| compound | symmetry | system | method | remark | substitution energy [eV] |
|---|---|---|---|---|---|
| ordered Cd0.5Mg0.5S0.5Se0.5 | Pmm2, #25 | As at the S position (As_S), sublattice concentration 1/8 | DFT (r2SCAN) | - | 2.85 |
| β-OPb | Pbcm, #57 | Sb at the Pb position (Sb_Pb), sublattice concentration 1/16 | DFT-LDA | doubtful: it includes the strain energy of another functional's geometry | 0.51 |
| InLiOTe | Pmm2, #25 | Ga at the In position (Ga_In), sublattice concentration 1/8 | DFT (PBE) | doubtful: it includes the strain energy of another functional's geometry | -0.50 |
| Heusler AlRu2Ti | Fm-3m, #225 | Li at the Ru position (Li_Ru), sublattice concentration 1/16 | DFT (PBEsol) | - | 0.96 |
| ScBiO3 | R3c | Zr substituting for Sc, 1 in 6 | PET-OMat-S (machine-learned potential) | - | 0.39 |
| MgO | Fm-3m | P substituting for O, 1 in 16 | optB88-vdW | doubtful: it includes the strain energy of another functional's geometry | 9.88 |
| CoF2 | P42/mnm | Al substituting for Co, under -1.6% of biaxial strain in the (001) plane, 1 in 8 | DFT (PBEsol) | doubtful | -5.55 |
| ordered YSc0.5Ga0.5N2 | R-3m, #166 | Al at the Y position (Al_Y), sublattice concentration 1/8 | DFT (PBEsol) | - | 1.62 |
| rubidium palladium nickel sulfide (Rb4Pd3Ni3S8) | C2, #5 | Cr at the Ni position (Cr_Ni) (site 3 of 3), sublattice concentration 1/6 | DFT (PBEsol) | doubtful: it includes the strain energy of another functional's geometry | 0.00 |
| CNTi2 | I41/amd, #141 | O at the N position (O_N), sublattice concentration 1/8 | DFT (PBE) | - | -1.90 |
| tantalum molybdenum carbide (TaMoC2) | P-6m2, #187 | N at the C position (N_C), sublattice concentration 1/24 | DFT-LDA | doubtful: it includes the strain energy of another functional's geometry | -2.54 |
| TiAu4 intermetallic | C2/m, #12 | Mo at the Ti position (Mo_Ti), sublattice concentration 1/6 | PET-OMat-S (machine-learned potential) | - | 2.73 |
| In2GaAl2As5 | Cm | Se substituting for As (next to 1 Al and 3 In), 1 in 15 | DFT (PBE) | doubtful | -0.01 |
| V5B2Si | Fmmm | C substituting for B, 1 in 8 | DFT (r2SCAN) | - | 0.36 |
| La3Al11 intermetallic | C2/m, #12 | Ge at the Al position (Ge_Al) (12-fold site), sublattice concentration 1/22 | DFT (PBEsol) | - | 0.06 |
| titanium nitride (TiN) | - | O at the N position (O_N), sublattice concentration 1/16 | DFT (PBE) | doubtful: it includes the strain energy of another functional's geometry | -1.68 |
| Nb3Au intermetallic | Pm-3n, #223 | Li at the Au position (Li_Au), sublattice concentration 1/8 | DFT (PBE) | - | 1.64 |
| BrI5Pb3 | P3m1, #156 | Te at the I position (Te_I) (site 1 of 5), sublattice concentration 1/20 | revTPSS | doubtful: it includes the strain energy of another functional's geometry | 1.86 |
| indium aluminum phosphide (In5AlP6) | Pm, #6 | Cd at the In position (Cd_In) (site 2 of 5), sublattice concentration 1/10 | DFT (PBE) | - | 0.97 |
| Ge3Si3N8 | P-6 | Al substituting for Si, 1 in 6 | MACE-MPA-0 (machine-learned potential) | - | 0.53 |
| ordered Ge0.0625Si0.9375 | Cm, #8 | Al at the Si position (Al_Si) (site 3 of 15), sublattice concentration 1/45 | WC | doubtful: it includes the strain energy of another functional's geometry | 0.59 |
| ordered ZrTa0.5Nb0.5N2 | Pmm2, #25 | Ti at the Nb position (Ti_Nb), sublattice concentration 1/4 | PET-MAD-S 1.6 (machine-learned potential) | - | -1.00 |
| GeSiO4 | Cmmm | Cl substituting for O (next to 2 Ge and 1 Si), 1 in 16 | WC | doubtful: it includes the strain energy of another functional's geometry | 6.99 |
| cubic Laves phase HfV2 | - | Ti at the vanadium position (Ti_V), sublattice concentration 1/16 | MACE-MPA-0 (machine-learned potential) | - | 0.16 |